Computed values

MgPb$_2$Fe$_2$S$_5$ (R3m, no. 160) / optB86b-vdW (remark: doubtful: it includes the strain energy of another functional's geometry) / ΔE$_f$ -0.6 eV per atom
In$_3$AlN$_3$Sb (Cm, no. 8) / PBEsol / ΔE$_f$ 0.0 eV per atom
Hf$_2$ZrZn$_3$Al$_6$ (C2/m, no. 12) / r²SCAN+rVV10 / ΔE$_f$ -0.5 eV per atom
Ta$_3$In (Pm-3n, no. 223) / LDA (remark: doubtful: it includes the strain energy of another functional's geometry) / ΔE$_f$ 0.1 eV per atom
Cu$_7$Te (Fm-3m, no. 225) / optB88-vdW / ΔE$_f$ 0.2 eV per atom
In3AlP3As (Cm) / r2SCAN / ΔE$_f$ -0.4 eV per atom
YZnSn2 (P4/nmm) / r²SCAN-L (remark: doubtful: it includes the strain energy of another functional's geometry) / ΔE$_f$ -0.4 eV per atom
HfNbInC (P-3m1, no. 164) / rVV10 / ΔE$_f$ -0.5 eV per atom
LiNbRhIn (F-43m, no. 216) / HSE06 / ΔE$_f$ -0.5 eV per atom
Pb$_4$PtS$_4$Se (R-3m, no. 166) / r2SCAN / ΔE$_f$ -0.5 eV per atom
Ta2NbWO6 (R3) / LDA (remark: doubtful: it includes the strain energy of another functional's geometry) / ΔE$_f$ -2.4 eV per atom
Zn2SnSiO6 (R3) / PBEsol / ΔE$_f$ -1.9 eV per atom
Ga$_2$AlBN$_4$ (P-42m, no. 111) / HSE06 / ΔE$_f$ -0.8 eV per atom
Zn$_4$LaCd (P4/mmm, no. 123) / HSE06 / ΔE$_f$ -0.1 eV per atom
Ta$_5$Pt (Cmmm, no. 65) / HSE06 / ΔE$_f$ -0.3 eV per atom
Rb$_2$LiBi (Cmcm, no. 63) / r²SCAN+rVV10 (remark: doubtful: it includes the strain energy of another functional's geometry) / ΔE$_f$ -0.5 eV per atom
Hf$_2$ZrVZn$_2$Ga$_2$ (C222, no. 21) / r²SCAN+SOC / ΔE$_f$ -0.3 eV per atom
HfZr$_2$Al (P4/mmm, no. 123) / rVV10 / ΔE$_f$ -0.3 eV per atom
Rh$_2$CuGe (P4/mmm, no. 123) / r2SCAN / ΔE$_f$ -0.3 eV per atom
WRh (P4/nmm, no. 129) / MS1 / ΔE$_f$ -0.1 eV per atom
PtSiO$_3$ (C2/m, no. 12) / HSE06 (remark: doubtful: it includes the strain energy of another functional's geometry) / ΔE$_f$ -1.7 eV per atom
ZrTe$_2$S$_6$ (C2/m, no. 12) / PET-OMat-S+D3(BJ) (machine-learned potential) / ΔE$_f$ -0.6 eV per atom
Co$_3$NiSi$_4$ (R3, no. 146) / r2SCAN / ΔE$_f$ -0.5 eV per atom
AlWN$_3$ (Ama2, no. 40) / PBEsol / ΔE$_f$ -0.5 eV per atom
SeO2 (P41212) / r2SCAN / ΔE$_f$ -0.6 eV per atom [experiment: SeO2 (tetragonal, P42/mbc): formation enthalpy -225.4 kJ/mol (298.15 K)]
HfTiHg (P4/nmm) / MS-PBEl / ΔE$_f$ -0.1 eV per atom
BeSnPAs (I212121) / r²SCAN+D3(BJ) (remark: doubtful: it includes the strain energy of another functional's geometry) / ΔE$_f$ -0.3 eV per atom
AlSe (aluminum monoselenide) (C2/m, no. 12) / rev-vdW-DF2 / ΔE$_f$ -0.7 eV per atom
PbGeSeTe (R3m, no. 160) / PET-MAD-S 1.6 (machine-learned potential) / ΔE$_f$ -0.3 eV per atom
ZrTi$_2$Os$_3$ (P-3m1, no. 164) / LDA (remark: doubtful: it includes the strain energy of another functional's geometry) / ΔE$_f$ -0.6 eV per atom
Pt$_5$Cu$_4$ (I4/mmm, no. 139) / HSE06 / ΔE$_f$ -0.1 eV per atom
Hf$_3$RuZn$_2$ (P4/mmm, no. 123) / r2SCAN / ΔE$_f$ -0.4 eV per atom